DFT results

With MS1, we obtain for MgZr4Co5 (P4/mmm, #123) (remark: doubtful) a formation energy per atom of -0.41 eV/atom.

With PBEsol, we obtain for Mn7Si (Fm-3m, #225) (remark: doubtful) a formation energy per atom of -0.10 eV/atom.